Calculated properties

Calculations on Ag4Zn4Sn3O12 (P3m1) with HSE06 yield a ΔEf of -1.2 eV/atom.
With r2SCAN, we obtain for LuThGe2 (Cmcm) a ΔEf of -0.9 eV/atom.
Calculations on Ba3SnO5 (I4/mcm) with r2SCAN yield a ΔEf of -2.5 eV/atom.
Calculations on Li2AuGeTe4 (I-42m) with r2SCAN+rVV10 yield a ΔEf of -0.4 eV/atom.
Calculations on Ti4Sb7Se17 (P3) with r2SCAN+D4 yield a ΔEf of -0.6 eV/atom.
With r2SCAN+U, we obtain for GaMoO3 (C2/c) a ΔEf of -2.0 eV/atom.
Calculations on LaIr2 (Fd-3m) with r2SCAN+rVV10 yield a ΔEf of -0.8 eV/atom.
Calculations on Nb3Se2S4 (P42/n) with PBEsol yield a ΔEf of -0.8 eV/atom.
Calculations on Cs2SnTe3 (P-1) with r2SCAN yield a ΔEf of -0.9 eV/atom.
Calculations on SrNiO2 (Cmcm) (non-spin-polarized) with r2SCAN yield a ΔEf of -2.1 eV/atom.
With r2SCAN, we obtain for Cu2VI5 (Pm) a ΔEf of -0.5 eV/atom.
Calculations on Cs2Zn25Te26 (P-4m2) with r2SCAN+rVV10 yield a ΔEf of -0.6 eV/atom.
With PBE0, we obtain for MgAlBO4 (P21/m) a ΔEf of -2.9 eV/atom.
With r2SCAN, we obtain for CsScSe2 (R3m) a ΔEf of -1.8 eV/atom.
With r2SCAN, we obtain for MgNi2VW2O12 (P2/c) a ΔEf of -2.1 eV/atom.
Calculations on aluminium monotelluride (C2/m) with r2SCAN+rVV10 yield a ΔEf of -0.4 eV/atom.
With r2SCAN, we obtain for MgHf3B8 (P6/mmm) a ΔEf of -0.8 eV/atom.
Calculations on cubic barium ruthenium trioxide with r2SCAN yield a ΔEf of -2.0 eV/atom.
Experimentally, NbCo3 (phase not stated) has a formation enthalpy of -14.1 kcal/mol (298 K). Calculations on D019 NbCo3 with r2SCAN yield a ΔEf of 0.0 eV/atom.
Calculations on Ra3Mo2O9 (R-3m) with r2SCAN+U yield a ΔEf of -2.6 eV/atom.
Calculations on Ca2Mg7NiTe9 (R3m) with r2SCAN+rVV10 yield a ΔEf of -1.1 eV/atom.
Calculations on Na7O3(OH) (R3m) with r2SCAN+rVV10 yield a ΔEf of -1.4 eV/atom.
Calculations on TlHfO(AsO4) (P21/c) with r2SCAN yield a ΔEf of -2.2 eV/atom.
With r2SCAN, we obtain for Li2V6C11 (Fmmm) a ΔEf of -0.3 eV/atom.